Calculated properties

NaAlPb2O6 [R3] was studied in DFT-r2SCAN, where its calculated density equals 7.634 g/cm^3, its mean distance to the closest neighbouring atom equals 2.000 Å, its unit-cell parameter a equals 5.403 Å, its cell parameter along the c axis equals 14.46 Å and its ⟨d⟩ from the Al site to its 6 NNs equals 1.931 Å.